{"formula": "interstitial hydrogen near the interface between Si4O5N2 and Si(001)", "case": "2.4 Å into the Si from interface 1, bonded to 2 Si at charge +1, bonded to 1 Si at charge -1", "xc": "HSE06", "remark": "one site in one model; a metastable level; its depth differs with its charge; this method missed its lab check", "ε(0/-1) − E_VBM, a-Si4O5N2 [eV]": 3.20, "trap depth below the conduction band of amorphous Si4O5N2, 0/-1 transition [eV]": 2.80}